At the rev-vdW-DF2 level, H loss from adsorbed CH3CH(CH3)OH to give CH3CH(CH2)OH* and H* on Ru(0001) after preadsorption of 1.9 C5H5 per nm² (cell cross-section 1.59 nm^2) (remark: this method missed its lab check on clean surfaces' barriers; any barrier to entering the layer is left out) shows an ETS − E(gas-phase reactant) of -0.01 eV.